{"compound": "Na₂Te₂", "space_group": "P6₃/mmc", "method": "r2SCAN+rVV10", "net spin moment [μB/atom]": 0.00}
{"compound": "ε-VO(PO₄)", "space_group": "Cc", "method": "r²SCAN", "net spin moment [μB/atom]": 0.00}
{"compound": "Ca₂WO₅", "space_group": "P2₁", "method": "r2SCAN+U", "net spin moment [μB/atom]": 0.00}
{"compound": "Ru₂TiSb", "space_group": "I4/mmm", "method": "r2SCAN+rVV10", "remark": "the magnetic order is undecided", "net spin moment [μB/atom]": 0.24}